First-principles data

When PbSnS2 in C2/m is calculated with MACE-MPA-0 (machine-learned potential), the formation energy per atom is -0.47 eV per atom.
When Rb-site Cs (10-fold site) in Rb5CoTeO2 in P4/mmm, #123 (1 in 20) is calculated with r2SCAN, the unit-cell edge length a is 5.685 Å, the c is 9.243 Å, the avg. dopant–NN distance (2 neighbors) is 2.945 Å and the volume change per atom is 0.851 %.